At the r²SCAN level, an O atom (bonded to 2 Ga and 2 Zn; 3.48 Å from the defect) at an O vacancy holding one H (charge +1; as H on metal; the missing O was bonded to 2 In, 1 Ga and 1 Zn; nearest metals Ga at 2.0 Å, In at 2.3 Å, Zn at 2.3 Å, In at 2.4 Å and Zn at 3.3 Å) in InGaZnO₄ with an amorphous structure (remark: such values missed their lab check; a learned potential made the glass) shows a quadrupole coupling C_Q of ¹⁷O of 4.41 MHz and a field-gradient asymmetry η of 0.56.
According to r²SCAN, an O atom (bonded to 4 In; to 3 In without the defect; 3.94 Å from the defect) at an O vacancy (charge 0; the missing O was bonded to 3 In and 1 Zn; nearest metals In at 1.7 Å, In at 1.9 Å, Zn at 2.2 Å, In at 2.7 Å and In at 3.5 Å) in amorphous In-Ga-Zn oxide (In:Ga:Zn = 5:1:3) (remark: such values missed their lab check; a learned potential made the glass) has a quadrupole coupling C_Q of ¹⁷O of 3.19 MHz and a field-gradient asymmetry η of 0.34.
At the HSE06 on r2SCAN geometries level, an O atom (bonded to 1 In and 3 Zn; 2.77 Å from the defect) at an O vacancy holding one H (charge -1; as H on metal; the missing O was bonded to 1 In and 3 Zn; nearest metals Zn at 1.5 Å, Zn at 1.7 Å, Zn at 1.8 Å, Zn at 2.6 Å and Zn at 2.9 Å) in amorphous indium zinc oxide with an atomic In:Zn ratio of 1:3 (remark: such values missed their lab check; a learned potential made the glass; metals trap two of the electrons, and in HSE06 such forms are almost never as stable as charge +1) shows a quadrupole coupling C_Q of ¹⁷O of 3.19 MHz.
According to r²SCAN, an O atom (bonded to 1 In and 2 Ga at 1.85 to 2.22 Å) in amorphous mixed oxide of indium, gallium and zinc in the atomic proportions 1:3:2 (melt-quench model no. 7, without defects) (remark: such values missed their lab check; a learned potential made the glass) has a quadrupole coupling C_Q of ¹⁷O of 3.04 MHz and a field-gradient asymmetry η of 0.14.